Computed values

Sn3InN2 (tin indium nitride) [P63/mmc], under 16 GPa pressure; DFT-PBEsol; DOS within ~0.4 eV of E_F 0.257 states/eV per atom
Fe4CoNi15 intermetallic [P4/mmm], [110] axis strained by -3%, remaining dimensions unchanged; DFT-PBEsol; magnetization M 1.12 μB/atom
La4PtO8 (lanthanum platinum oxide) [Cmmm], under 1.5 GPa pressure; r2SCAN+D3(BJ)-ATM; average electron effective mass 0.59 m₀
Ag3AuS2 [R32]; DFT-r2SCAN; average electron effective mass 0.50 m₀
Hg3Zn3Se4Te2 [P3m1], +1% biaxial strain parallel to (0001); DFT-r2SCAN; unit-cell parameter a 4.324 Å; cell length c 20.99 Å; crystallographic density D_x 6.690 g cm⁻³; mean nearest-neighbour (NN) spacing 2.577 Å; minimum first-shell distance around Te 2.646 Å; distance from tellurium to the furthest atom in its first coordination sphere 2.788 Å
MnFe2Al4 intermetallic [R-3m]; DFT-r2SCAN; magnetization M 0.00 μB/atom
MgHg5S2Te4 [P3m1], +2.4% biaxial strain parallel to (0001), zero out-of-plane strain; DFT-HSE06; theoretical band gap 0.00 eV
BeMn3Te4 [P-4m2], on the lattice of BeZn3Te4; EV93; theoretical band gap 0.00 eV
Mg4Zn2Se5Te [P3m1]; DFT-HSE06 (remark: doubtful: it includes the strain energy of another functional's geometry); ΔE_f -1.15 eV/atom
Nb2CrMn intermetallic [Fm-3m]; SevenNet-l3i5 (machine-learned potential); bulk modulus 244 GPa
CaMgHg2Al2 intermetallic [P-3m1]; DFT (LDA); DOS within ~0.2 eV of E_F 0.344 states/eV per atom
In4GaAs4Bi [R3m]; PET-OMAD-S (machine-learned potential); bulk modulus 50 GPa